crystal & space group & functional & lattice constant a [Å] & density [g/cm³] & mean distance to the nearest neighbour [Å] & mean distance from Co to its nearest neighbour [Å] \\
\hline
cubic Co$_{8}$N & Fm$\bar{3}$m & PBEsol & 7.090 & 9.046 & 1.987 & 2.005 \\